Simulation summary

Task: estimate the DFT (r2SCAN) result for Ba2ZnWO6 [Fm-3m].
Answer: enthalpy of formation -2.71 eV per atom

Task: estimate the VASP (PBE, initial state) result for the H₂N–Si–CH₂–Si–NH₂ surface dimer under −1% strain.
Answer: shift of the nitrogen 1s core level 0.16 eV and Si(2p) core-electron binding energy shift at the right atom 0.19 eV

Q: What does DFT (r2SCAN) give for tetragonal IO₄Y₃ [No. 123]?
A: The volumetric mass density is 5.27 g cm⁻³ and the cohesive energy (E_coh) is 6.55 eV per atom.

Q: What does hybrid DFT (HSE06) give for orthorhombic O₅PTa [No. 63]?
A: The computed minimum direct energy gap is 4.67 eV.